Compound & System & Method & Remark & Result \\
\hline
amorphous SiO2 with 4.1 OH/nm² & reaction O-H* + Hf(NMe2)4 → O-Hf(NMe2)3* + HNMe2 (Hf(NMe2)4 = tetrakis(dimethylamido)hafnium) at a full inhibitor layer of HCOOH (bound by HCOOH + OH* → CHO2* + H2O; 4.1 per nm²), less one molecule per cell,, 1.45 nm² of surface per supercell & optB88-vdW//r2SCAN+rVV10 & not checked against measurements; from a constrained structure, not a true saddle; one patch of a glass that a learned potential made; the slab has a lower form & transition-state energy (relative to the separated reactants) -1.20 eV; activation barrier (from the adsorbed state) 0.03 eV \\
W (110), bare & reaction HfCp(NMe2)3 → C11H22HfN3* + H* (by C-H scission; HfCp(NMe2)3 = (cyclopentadienyl)tris(dimethylamido)hafnium) at a full inhibitor layer of benzotriazole (bound by benzotriazole → C6H5N3*; 2.0 per nm²), less one molecule per cell,, 1.48 nm² of surface per supercell & rev-vdW-DF2//r2SCAN+rVV10 & not checked against measurements & transition-state energy (relative to the separated reactants) -1.00 eV; activation barrier (from the adsorbed state) 1.05 eV; shift of the transition-state energy by the inhibitor (inhibited less uninhibited surface, each at its best site) 1.67 eV; reaction energy (from the separated reactants to the adsorbed products) -2.09 eV \\
Ru (0001), bare & reaction RuCp2 → C10H9Ru* + H* (by C-H scission; RuCp2 = bis(cyclopentadienyl)ruthenium) at a full inhibitor layer of (dimethylamino)trimethylsilane (bound by SiMe3(NMe2) → SiC5H14N* + ½ H2; 1.9 per nm²), 1.57 nm² of surface per supercell & r2SCAN+rVV10 & not checked against measurements; an unconfirmed saddle; the inhibitors move aside, over an unknown barrier & transition-state energy (relative to the separated reactants) -0.45 eV; activation barrier (from the adsorbed state) 0.10 eV; shift of the transition-state energy by the inhibitor (inhibited less uninhibited surface, each at its best site) 1.62 eV \\
amorphous Si3N4 with 4.3 NH2 and 4.3 NH per nm² & reaction Mo(CO)6 → Mo(CO)5* + CO at a full inhibitor layer of hexafluoroacetylacetone (enol) (bound by Hhfac + NH2* → C5HO2F6* + NH3; 1.7 per nm²), 1.16 nm² cell & r2SCAN+rVV10 & not checked against measurements; its edge-sharing tetrahedra may be unusually reactive; one patch of a glass that a learned potential made; the slab has a lower form & transition-state energy (relative to the separated reactants) 1.52 eV; activation barrier (from the adsorbed state) 2.05 eV; shift of the transition-state energy by the inhibitor (inhibited less uninhibited surface, each at its best site) 0.98 eV; reaction energy (from the separated reactants to the adsorbed products) 1.35 eV; reaction energy (from the separated reactants to the separated products) 1.10 eV \\
amorphous Al2O3 with 7.2 OH/nm² & reaction O-H* + AlMe2(OiPr) → O-AlMe(OiPr)* + CH4 (AlMe2(OiPr) = isopropoxodimethylaluminium) at a full inhibitor layer of acetylacetone (enol) (bound by Hacac + OH* → C5H7O2* + H2O; 3.6 per nm²), less one molecule per cell,, 1.11 nm² of surface per supercell & HSE06-D3(BJ)//r2SCAN+rVV10 & not checked against measurements; one patch of a glass that a learned potential made; the slab has a lower form & transition-state energy (relative to the separated reactants) -0.31 eV; activation barrier (from the adsorbed state) 1.03 eV; shift of the transition-state energy by the inhibitor (inhibited less uninhibited surface, each at its best site) 1.57 eV; reaction energy (from the separated reactants to the adsorbed products) -1.43 eV; reaction energy (from the separated reactants to the separated products) -1.45 eV \\
amorphous HfO2 with 6.7 OH/nm² & reaction HfCl4 → HfCl3* + Cl* at a full inhibitor layer of benzenethiol (bound by PhSH + OH* → C6H5S* + H2O; 4.2 per nm²), less one molecule per cell,, 1.19 nm² of surface per supercell & HSE06-D3(BJ)//r2SCAN+rVV10 & not checked against measurements; one patch of a glass that a learned potential made; the top may be a constrained point on the way into the layer & transition-state energy (relative to the separated reactants) -0.66 eV; activation barrier (from the adsorbed state) 0.94 eV; shift of the transition-state energy by the inhibitor (inhibited less uninhibited surface, each at its best site) 1.71 eV \\